{"formula": "Bi2Br3I3", "case": "sheet, +4.8% uniaxial strain in its plane, at right angles to a shortest lattice vector, other dimensions held", "xc": "PBE", "total energy per atom referenced to zero strain [meV/atom]": 4.553, "in-plane uniaxial stress (+ tensile, − compressive) [N/m]": 0.490}